At the r2SCAN+rVV10 level, the reaction O-SiH2(NHtBu)* + MeOH → O-SiH2(OMe)* + tBuNH2 (co-reactant's ligand exchange; following O-H* + SiH2(NHtBu)2 → O-SiH2(NHtBu)* + tBuNH2; the grafted Si is bonded to one O of the surface) on (101) surface of α-cristobalite SiO2 with 4.9 Q³ silanols per nm² (1.63 nm² cell) shows a final-state Si–O bond length (new bond) of 1.67 Å and a final-state H–O bond length (new bond) of 0.97 Å.
At the r2SCAN+rVV10 level, the etch step (*GeH)(*Si)2Si(OH) + H2O(g) → (*GeH)(*Si)Si(OH)2 + *SiH (H2O breaking the Si-Si back bond) on Si0.5Ge0.5(100), with OH on each dimer's Si and H on its Ge, on alternate sides of the row (at a site where one Si atom starts bonded to O at 1.66, Si at 2.35, Si at 2.37, Ge at 2.47 Å, 1.22 nm² cell) (remark: one random arrangement of the alloy) shows a Si-O distance of the newly formed bond in the product of 1.65 Å and a Si-H distance of the newly formed bond in the product of 1.49 Å.
According to r2SCAN+rVV10, the reaction O-H* + O-SiH2(NEt2)* → (O)2SiH2* + HNEt2 (later ligand exchange; following O-H* + SiH2(NEt2)2 → O-SiH2(NEt2)* + HNEt2; the grafted Si is bonded to one O of the surface) on OH/H-terminated Si(100)-(2×1) (one of each per dimer, all OH on the same side of the dimer row) (1.18 nm² cell) (remark: may be largely strain) has a final-state Si–O bond length (new bond) of 1.65 Å.